Computed values

Crystal & Space group & System & Functional & ΔE_sub [eV] \\
\hline
Ag3AuMg & C2/c, no. 15 & Cu atom occupying a Mg lattice site, 1 of 6 replaced & r2SCAN meta-GGA & 1.19 \\